We ran r²SCAN+D3(BJ)-ATM on a freestanding sheet of HfS₆VZr [#8] (1L) and found that its electron affinity is 6.10 eV.
When a (010)-oriented surface of Au₂S₄SnSr [#23] (11.4 Å thick film) is calculated with HSE06, the electron affinity is 3.75 eV.
We ran r2SCAN on a (100)-oriented surface of BiO₃V [#62] (11.2 Å thick film) and found that its electron affinity is 3.62 eV.
When a (110)-oriented surface of LiS₂Y [#141] (9.5 Å thick film) is calculated with WC, the electron affinity is 2.95 eV.
We ran HSE06 on a (110)-oriented surface of HNSr [#63] (12.0 Å thick film) and found that its electron affinity is 1.35 eV.
When a (110)-oriented surface of Cl₆Cs₂FeLi [#225] (10.6 Å thick film) is calculated with HSE06 (remark: not the ground state), the electron affinity is 5.16 eV.
We ran PBEsol on a (110)-oriented surface of In₂O₇V₂ [#12] (15.4 Å thick film) and found that its electron affinity is 5.47 eV.
We ran HSE06 on a (112̄0)-oriented surface of KO₂Pr [#166] (3.6 Å thick film) (remark: doubtful) and found that its electron affinity is 0.96 eV.
We ran LDA on a (101̄0)-oriented surface of GeNaSb [#186] (3.5 Å thick film) and found that its electron affinity is 4.04 eV.
When a (100)-oriented surface of IrSeSn [#14] (11.8 Å thick film) is calculated with LDA, the electron affinity is 4.17 eV.
When a (112̄0)-oriented surface of BrHSSr [#186] (4.7 Å thick film) is calculated with r2SCAN, the electron affinity is 2.23 eV.
We ran PBEsol on a (010)-oriented surface of Se₃SrZr [#62] (5.9 Å thick film) and found that its electron affinity is 4.34 eV.
We ran r2SCAN on a (100)-oriented surface of CdO₅Zn₄ [#82] (11.0 Å thick film) and found that its electron affinity is 4.98 eV.
When a (100)-oriented surface of Ag₂S₂SeSn [#36] (18.3 Å thick film) is calculated with PBEsol, the electron affinity is 4.72 eV.
When the (100) surface of CuBiSF2 [Cmcm] (7.7 Å film) is calculated with PBEsol, the electron affinity is 3.66 eV.
When a (100)-oriented surface of Ba₂CdP₂ [#36] (4.4 Å thick film) is calculated with r2SCAN, the electron affinity is 1.13 eV.
When a freestanding sheet of Hf₂S₂SeTe is calculated with MS2, the electron affinity is 4.95 eV.
When the (110) surface of Cd2SeTe [I-42d] (8.9 Å film) is calculated with LDA, the electron affinity is 4.48 eV.
When the (010) surface of Ag2TeS2Se [Cmc21] (12.6 Å film) is calculated with r2SCAN, the electron affinity is 4.40 eV.
When a (110)-oriented surface of LiSe₂TlZn [#12] (11.6 Å thick film) is calculated with SG4, the electron affinity is 3.34 eV.
We ran LDA on a (010)-oriented surface of BaBrHO [#62] (4.3 Å thick film) and found that its electron affinity is 2.53 eV.
We ran LDA on a (112̄0)-oriented surface of ClO₃Tl [#160] (6.0 Å thick film) and found that its electron affinity is 2.65 eV.
We ran PBEsol+D3(BJ) on a (112̄0)-oriented surface of BaCl₄Sr [#166] (10.0 Å thick film) and found that its electron affinity is 1.57 eV.
We ran r2SCAN on a (112̄0)-oriented surface of Bi₂CaLi₂Na₂ [#166] (4.9 Å thick film) and found that its electron affinity is 2.60 eV.
We ran HLE16 on a (112̄0)-oriented surface of Ba₂H₃I [#164] (8.9 Å thick film) and found that its electron affinity is 1.44 eV.
When a slab cut parallel to the (112̄0) plane of KPZn (≈10-Å-thick layer with the outermost K substituted by Cs, indices in the ordered crystal's lattice basis) is calculated with HISS, the electron affinity is 1.54 eV.
We ran HSEsol on a selenium-for-bromine substitution (Se_Br) (site 2 of 3) in a sheet of AlAuBr₃Cl (substituted fraction x = 1/18) (remark: doubtful) and found that its electron affinity is 5.79 eV.
When a (111)-oriented surface of fluorite-type N₂U (12.1 Å thick film) is calculated with rSCAN, the electron affinity is 4.72 eV.
When a freestanding sheet of SeTeZr [#186] (2 monolayers) is calculated with mBEEF, the electron affinity is 5.10 eV.
When a (100)-oriented surface of AgCu₂PSe₄ [#121] (5.7 Å thick film) is calculated with HSE06, the electron affinity is 3.48 eV.
We ran rVV10 on a freestanding sheet of HfS₄Zr [#12] (2 monolayers) and found that its electron affinity is 5.39 eV.
When a (112̄0)-oriented surface of Ge₄SSe₄Sn [#160] (3.9 Å thick film) is calculated with HISS, the electron affinity is 3.72 eV.